Simulation summary

HSE06-D3(BJ)//r2SCAN+rVV10 with a ωB97M-V cluster correction predicts that the etch step (*N)2(*NH)Ti(NH2) + HF(g) → (*N)2(*NH)TiF + NH3(g) (HF replacing NH2; Ti in place of the reacting Si atom) on (0001) surface of β-Si$_{3}$N$_{4}$ terminated by NH$_{2}$ (6.0 nm⁻²) and NH (6.0 nm⁻²) (simulation cell of 1.50 nm²) (remark: r2SCAN+rVV10 missed its lab check on barriers; a higher saddle may lie on the way; the saddle covers only a later part of the step; the saddle covers only part of the step) has a reverse activation barrier with respect to the adsorbed final state of 0.24 eV.
r2SCAN+rVV10 predicts that the etch step *AsH + HF(g) → F (on 1 In) + *AsH-H (HF splitting its H-F bond; once the site has reacted with 1 HF) on InAs(110) (clean surface) (simulation cell of 1.57 nm²) (remark: not checked against measurements; a higher saddle may lie on the way; the product is barely a minimum; the saddle covers only a later part of the step; the saddle covers only part of the step) has an E$_{a}$,rev of 0.03 eV.
ωB97M-V//r2SCAN+rVV10 predicts that the reaction OH* + MeSO3H → O3SMe* + H2O (surface group's replacement) on bixbyite In$_{2}$O$_{3}$(111) ALD starting surface with 3.4 bridging hydroxyls (OH) per nm² (A = 1.78 nm² per surface cell) (remark: not checked against measurements; a barrierless path may exist; a higher saddle may lie on the way; a lower path may exist; the product isn't quite the equation's; the saddle covers only a later part of the step; the saddle covers only part of the step) has an E$_{b}$,rev referenced to the adsorbed products of 0.36 eV.
RPBE gives an O vacancy near the interface of SiO2 on GaN(1-100) (0.7 Å into the amorphous SiO2 from interface 1, total charge 0, reaction: the O vacancy + H2 → 2 H on its cations) (remark: one path at one site in one model; an end point may not be fully relaxed; more than one step, with one saddle converged; the path dips below its end; the end differs between HSE06 and r2SCAN; not checked against measurements) an E$_{a}$,rev of 0.52 eV.
RPBE//r2SCAN+rVV10 gives the etch step (*Ge)2(*GeCl)GeCl + NH3(g) → (*Ge)2(*GeCl)Ge(NH2) + HCl(g) (NH3 replacing Cl) on germanium (100) surface in the 2×1 reconstruction with one chlorine atom at each end of every dimer (simulation cell of 1.28 nm²) (remark: r2SCAN+rVV10 missed its lab check on barriers; the saddle may be that of another motion) a reverse activation barrier with respect to the adsorbed final state of 0.27 eV.
ωB97M-V//r2SCAN+rVV10 gives the etch step (*O)2SiF(OH) + HF(g) + HF(g) → (*O)2SiF2 + HF(g) + H2O(g) (HF replacing OH, with a second HF as the proton's relay) on amorphous SiO2 with 4.1 OH per nm² (at a site where one Si atom starts bonded to F at 1.59, O at 1.59, O at 1.61, O at 1.63 Å, 1.45 nm² cell) (remark: r2SCAN+rVV10 missed its lab check on barriers; one patch of a glass that a learned potential made; one site of one small amorphous model; the reference surface relaxed to a lower form; the surface is metastable, as it has a lower form) a backward barrier from an intermediate of 0.94 eV.
RPBE//r2SCAN+rVV10 predicts that the reaction B(C2H5)2* → BC2H5* + H* + C2H4(g) (β-hydride elimination; the group's β H atom goes to a surface Ge atom that is three or more bonds from its site) at the two atoms of one dimer (Ge-B(C2H5)2 and Ge-H) on otherwise clean Si(001)-2×1, with its top layer of Ge (2.36 nm² cell) (remark: not checked against measurements; a spin crossing wasn't calculated; its electronic state is in doubt; the saddle covers only part of the step) has an E$_{b}$,rev referenced to the adsorbed products of 0.29 eV.
r2SCAN+rVV10 gives the etch step HF(g) → F (on 1 W) + H (on 1 O) (HF splitting its H-F bond, starting over W and O) on clean (001)-oriented slab of monoclinic WO$_{3}$ (surface area of 1.08 nm² per cell) (remark: not checked against measurements; the product is barely a minimum) a reverse reaction barrier of 0.02 eV.